{"compound": "α-cristobalite SiO2(101) with 4.9 single silanols per nm²", "system": "band of the Si-O stretch of OH bonded to Si (one mode per cell) at the reacting site after the step Hf-O-H* + Ti(OMe)4 → Hf-O-Ti(OMe)3* + MeOH (earlier: HfCl4 binds at O-H and loses Cl as HCl, then H2O replaces the grafted group's Cl with OH, releasing HCl (three times)), 1.6 nm² cell", "method": "DFT-PBEsol", "remark": "not checked against measurements; the product may have lower forms; rough, from few k-points", "absolute IR intensity A per cell (E ∥ surface, both directions summed) [km/mol]": 84}